Simulation summary

cyclo-C(CH2CH3)CH2CH2CHCHCH_ads at the Ru(10-15) surface
functional: detailed balance with unit sticking on r²SCAN+rVV10//rev-vdW-DF2
remark: the same calculation in rev-vdW-DF2 missed its lab check on binding energies
log10 of the rate constant for desorption in s⁻¹ at 200 °C: -20.0
log10 of the rate constant for desorption in s⁻¹ at 300 °C: -13.3
log10 of the rate constant for desorption in s⁻¹ at 400 °C: -8.6

Al/Sc-terminated Al3Sc(111) with adsorbed CH3C(CH2)CH3
functional: detailed balance with unit sticking on r²SCAN+rVV10//rev-vdW-DF2
remark: the same calculation in rev-vdW-DF2 missed its lab check on binding energies
log10 of the rate constant for desorption in s⁻¹ at 200 °C: 9.4
log10 of the rate constant for desorption in s⁻¹ at 300 °C: 10.5
log10 of the rate constant for desorption in s⁻¹ at 400 °C: 11.2

adsorbed WO2F2 on W(110)
functional: detailed balance with unit sticking on r²SCAN+rVV10//rev-vdW-DF2
remark: the same calculation in rev-vdW-DF2 missed its lab check on binding energies
log10 of the rate constant for desorption in s⁻¹ at 200 °C: -27.9
log10 of the rate constant for desorption in s⁻¹ at 300 °C: -20.0
log10 of the rate constant for desorption in s⁻¹ at 400 °C: -14.4

Al(CH3CH(CH2)CH3)F2* on Al-terminated Al3Ti(110)
functional: detailed balance with unit sticking on rev-vdW-DF2
remark: this method missed its lab check on binding energies
log10 of the rate constant for desorption in s⁻¹ at 200 °C: -2.6
log10 of the rate constant for desorption in s⁻¹ at 300 °C: 1.0
log10 of the rate constant for desorption in s⁻¹ at 400 °C: 3.5

BH2OC(CH3)(CHC(CH3)(O)) on the (321) surface of molybdenum
functional: detailed balance with unit sticking on r²SCAN+rVV10//rev-vdW-DF2
remark: the same calculation in rev-vdW-DF2 missed its lab check on binding energies
log10 of the rate constant for desorption in s⁻¹ at 200 °C: -24.8
log10 of the rate constant for desorption in s⁻¹ at 300 °C: -17.1
log10 of the rate constant for desorption in s⁻¹ at 400 °C: -11.7

adsorbed CH3N(CH3)CHCHN(CH3)CH3 on the Ni-terminated (100) surface of δ-Ni2Si (axis convention b < a < c)
functional: detailed balance with unit sticking on optB88-vdW//rev-vdW-DF2
remark: the same calculation in rev-vdW-DF2 missed its lab check on binding energies
log10 of the rate constant for desorption in s⁻¹ at 200 °C: -6.4
log10 of the rate constant for desorption in s⁻¹ at 300 °C: -2.0
log10 of the rate constant for desorption in s⁻¹ at 400 °C: 1.0

Ni/Si-terminated NiSi(111) with adsorbed CH2CNH
functional: detailed balance with unit sticking on RPBE//rev-vdW-DF2
remark: the same calculation in rev-vdW-DF2 missed its lab check on binding energies
log10 of the rate constant for desorption in s⁻¹ at 200 °C: 1.3
log10 of the rate constant for desorption in s⁻¹ at 300 °C: 4.3
log10 of the rate constant for desorption in s⁻¹ at 400 °C: 6.4

adsorbed AlH2Cl on the Al-terminated γ-TiAl(110) surface
functional: detailed balance with unit sticking on RPBE//rev-vdW-DF2
remark: the same calculation in rev-vdW-DF2 missed its lab check on binding energies; a bond is so stretched that an adsorbate may be little more than its pieces
log10 of the rate constant for desorption in s⁻¹ at 200 °C: 1.0
log10 of the rate constant for desorption in s⁻¹ at 300 °C: 3.8
log10 of the rate constant for desorption in s⁻¹ at 400 °C: 5.7

cyclo-CH2CH2CH2CH2CH2CH2_ads at the Ir(211) surface
functional: detailed balance with unit sticking on rev-vdW-DF2
remark: this method missed its lab check on binding energies
log10 of the rate constant for desorption in s⁻¹ at 200 °C: 6.4
log10 of the rate constant for desorption in s⁻¹ at 300 °C: 8.0
log10 of the rate constant for desorption in s⁻¹ at 400 °C: 9.0

MoO2Cl* on Si-terminated t-MoSi2(112)
functional: detailed balance with unit sticking on RPBE//rev-vdW-DF2
remark: the same calculation in rev-vdW-DF2 missed its lab check on binding energies; the surface itself rearranges
log10 of the rate constant for desorption in s⁻¹ at 200 °C: -18.1
log10 of the rate constant for desorption in s⁻¹ at 300 °C: -11.7
log10 of the rate constant for desorption in s⁻¹ at 400 °C: -7.2

Al/Co-terminated CoAl(110) with adsorbed Al(CH2CHCH2)(CH3)2
functional: detailed balance with unit sticking on r²SCAN+rVV10//rev-vdW-DF2
remark: the same calculation in rev-vdW-DF2 missed its lab check on binding energies; a bond is so stretched that an adsorbate may be little more than its pieces; some starts fell apart, so it may be short-lived; the slab's lower magnetic state isn't used
log10 of the rate constant for desorption in s⁻¹ at 200 °C: -12.7
log10 of the rate constant for desorption in s⁻¹ at 300 °C: -7.3
log10 of the rate constant for desorption in s⁻¹ at 400 °C: -3.5

SiH3Cl adsorbate on NiSi2(111), Si-terminated
functional: detailed balance with unit sticking on optB88-vdW//rev-vdW-DF2
remark: the same calculation in rev-vdW-DF2 missed its lab check on binding energies
log10 of the rate constant for desorption in s⁻¹ at 200 °C: 11.6
log10 of the rate constant for desorption in s⁻¹ at 300 °C: 12.1
log10 of the rate constant for desorption in s⁻¹ at 400 °C: 12.4

Al(N(CH3)2)Br2* on Al-terminated Al3Ta(110)
functional: detailed balance with unit sticking on rev-vdW-DF2
remark: this method missed its lab check on binding energies
log10 of the rate constant for desorption in s⁻¹ at 200 °C: -10.8
log10 of the rate constant for desorption in s⁻¹ at 300 °C: -5.7
log10 of the rate constant for desorption in s⁻¹ at 400 °C: -2.2

CH3CCC(CH3)O/RuSi(110) (CsCl-type, Ru/Si-terminated)
functional: detailed balance with unit sticking on optB88-vdW//rev-vdW-DF2
remark: the same calculation in rev-vdW-DF2 missed its lab check on binding energies
log10 of the rate constant for desorption in s⁻¹ at 200 °C: -6.8
log10 of the rate constant for desorption in s⁻¹ at 300 °C: -2.1
log10 of the rate constant for desorption in s⁻¹ at 400 °C: 1.2

Al/Ni-terminated NiAl(110) with adsorbed AlH2Cl
functional: detailed balance with unit sticking on optB88-vdW//rev-vdW-DF2
remark: the same calculation in rev-vdW-DF2 missed its lab check on binding energies
log10 of the rate constant for desorption in s⁻¹ at 200 °C: -2.4
log10 of the rate constant for desorption in s⁻¹ at 300 °C: 0.9
log10 of the rate constant for desorption in s⁻¹ at 400 °C: 3.2

Co/Si-terminated CoSi(100) with adsorbed SiI2
functional: detailed balance with unit sticking on optB88-vdW//rev-vdW-DF2
remark: the same calculation in rev-vdW-DF2 missed its lab check on binding energies; some starts fell apart, so it may be short-lived
log10 of the rate constant for desorption in s⁻¹ at 200 °C: -18.2
log10 of the rate constant for desorption in s⁻¹ at 300 °C: -12.1
log10 of the rate constant for desorption in s⁻¹ at 400 °C: -7.8

C2H6 adsorbed on Al-terminated RuAl(100)
functional: detailed balance with unit sticking on r²SCAN+rVV10//rev-vdW-DF2
remark: the same calculation in rev-vdW-DF2 missed its lab check on binding energies
log10 of the rate constant for desorption in s⁻¹ at 200 °C: 11.8
log10 of the rate constant for desorption in s⁻¹ at 300 °C: 12.0
log10 of the rate constant for desorption in s⁻¹ at 400 °C: 12.1

adsorbed BHCl2 on Cu(111)
functional: detailed balance with unit sticking on rev-vdW-DF2
remark: this method missed its lab check on binding energies
log10 of the rate constant for desorption in s⁻¹ at 200 °C: 9.8
log10 of the rate constant for desorption in s⁻¹ at 300 °C: 10.9
log10 of the rate constant for desorption in s⁻¹ at 400 °C: 11.6

atomic Cl adsorbed on Si-terminated ZrSi2(021) (axes c < a < b)
functional: detailed balance with unit sticking on r²SCAN+rVV10//rev-vdW-DF2
remark: the same calculation in rev-vdW-DF2 missed its lab check on binding energies
log10 of the rate constant for desorption in s⁻¹ at 200 °C: -28.2
log10 of the rate constant for desorption in s⁻¹ at 300 °C: -20.7
log10 of the rate constant for desorption in s⁻¹ at 400 °C: -15.5

HCl/C49-TiSi2(021) (Si-terminated, a < c < b)
functional: detailed balance with unit sticking on rev-vdW-DF2
remark: this method missed its lab check on binding energies
log10 of the rate constant for desorption in s⁻¹ at 200 °C: 11.9
log10 of the rate constant for desorption in s⁻¹ at 300 °C: 12.2
log10 of the rate constant for desorption in s⁻¹ at 400 °C: 12.4

CF2O adsorbed on Rh(111)
functional: detailed balance with unit sticking on optB88-vdW//rev-vdW-DF2
remark: the same calculation in rev-vdW-DF2 missed its lab check on binding energies
log10 of the rate constant for desorption in s⁻¹ at 200 °C: 11.0
log10 of the rate constant for desorption in s⁻¹ at 300 °C: 12.1
log10 of the rate constant for desorption in s⁻¹ at 400 °C: 12.8

Co/Si-terminated CoSi2(110) with adsorbed CH3CCH
functional: detailed balance with unit sticking on r²SCAN+rVV10//rev-vdW-DF2
remark: the same calculation in rev-vdW-DF2 missed its lab check on binding energies
log10 of the rate constant for desorption in s⁻¹ at 200 °C: -11.9
log10 of the rate constant for desorption in s⁻¹ at 300 °C: -6.7
log10 of the rate constant for desorption in s⁻¹ at 400 °C: -3.1

HF adsorbate on NbSi2(10-12), Si-terminated
functional: detailed balance with unit sticking on RPBE//rev-vdW-DF2
remark: the same calculation in rev-vdW-DF2 missed its lab check on binding energies
log10 of the rate constant for desorption in s⁻¹ at 200 °C: 13.6
log10 of the rate constant for desorption in s⁻¹ at 300 °C: 13.5
log10 of the rate constant for desorption in s⁻¹ at 400 °C: 13.5

CH3C(O)CHCCH2 adsorbed on Si-terminated IrSi(011) (axes b < a < c)
functional: detailed balance with unit sticking on optB88-vdW//rev-vdW-DF2
remark: the same calculation in rev-vdW-DF2 missed its lab check on binding energies
log10 of the rate constant for desorption in s⁻¹ at 200 °C: -9.6
log10 of the rate constant for desorption in s⁻¹ at 300 °C: -4.4
log10 of the rate constant for desorption in s⁻¹ at 400 °C: -0.8